Computed values

crystal, system, method, remark, result
amorphous-phase Ga2O3, "O atom (bonded to 3 Ga; 3.41 Å from the defect) at an O vacancy (charge +2; the missing O was bonded to 3 Ga; nearest metals Ga at 2.4 Å, Ga at 2.5 Å, Ga at 2.7 Å, Ga at 3.1 Å and Ga at 3.7 Å)", r²SCAN, such values missed their lab check; a learned potential made the glass; includes a lasting rearrangement of the glass, quadrupole coupling C_Q of ¹⁷O -4.95 MHz; field-gradient asymmetry η 0.83
Ga-Zn-O in the amorphous phase (Ga:Zn at. ratio 5:1), "O atom (bonded to 2 Ga and 1 Zn; 3.03 Å from the defect) at interstitial H (charge +1; as a hydroxyl; nearest metals Ga at 2.4 Å, Zn at 2.5 Å, Zn at 2.5 Å, Ga at 2.6 Å and Ga at 2.8 Å)", r²SCAN, such values missed their lab check; a learned potential made the glass, quadrupole coupling C_Q of ¹⁷O 5.77 MHz; field-gradient asymmetry η 0.24
a-In–Ga–Zn–O with cation ratio In:Ga:Zn = 1:4:1, "O atom (bonded to 3 Ga at 1.82 to 2.01 Å), defect-free, quenched sample 7", LAK on r2SCAN geometries, such values missed their lab check; a learned potential made the glass, quadrupole coupling C_Q of ¹⁷O 4.68 MHz
a-In–Ga–Zn–O with cation ratio In:Ga:Zn = 1:3:6, "O atom (bonded to 4 Zn; 2.71 Å from the defect) at an O vacancy holding one H (charge +1; as H on metal; the missing O was bonded to 1 Ga and 3 Zn; nearest metals Zn at 1.8 Å, Zn at 1.8 Å, Zn at 2.7 Å, Zn at 2.9 Å and Ga at 2.9 Å)", HSE06 on r2SCAN geometries, "such values missed their lab check; a learned potential made the glass; includes a lasting rearrangement of the glass; the sign means little, as η is near 1", quadrupole coupling C_Q of ¹⁷O 2.61 MHz